atomic N adsorbed on bare α-quartz SiO2(0001), closed by siloxane bridges, coverage 0.70 per nm², reacted: NO (with O from the surface, on Si) / HSE06-D3//r2SCAN+rVV10 (remark: not checked against measurements; other products may be lower) / reaction energy for chemisorption from the gas, with reaction at the surface (negative = exothermic): -0.45 eV
Si (elemental silicon), substitutional Cr atom, charge 0, spin 1, about Td symmetry, nucleus: Si with 3 Si at 2.35 Å and 1 Cr at 2.44 Å, 2.44 Å from the atom with the most spin, mean of 4 alike / DD-PBE0 on HSE06 geometries (remark: may be spin-contaminated; the isotropic part lacks core polarization) / isotropic part of the ²⁹Si hyperfine tensor: 65.4 MHz / ²⁹Si anisotropic hyperfine parameter b (with A∥ = a + 2b): 8.56 MHz